Simulation summary

We ran an optimally tuned hybrid (PBE-based, with a spin-orbit correction) on stibiocolumbite (NbSbO4) and found that its calculated excess of the least direct gap over the band gap, by the optimally tuned hybrid is 0.19 eV.
We ran an optimally tuned hybrid (PBE-based, with a spin-orbit correction) on B1 Cs1 Pb1 Se3 (P213, No. 198) and found that its calculated excess of the least direct gap over the band gap, by the optimally tuned hybrid is 0.00 eV.